Crystal & Symmetry & Method & Energy of formation [eV per atom] & experimental value \\
\hline
WN & P63mc & DFT-r2SCAN & -0.27 & WN (phase not stated): formation enthalpy -24 kJ/mol \\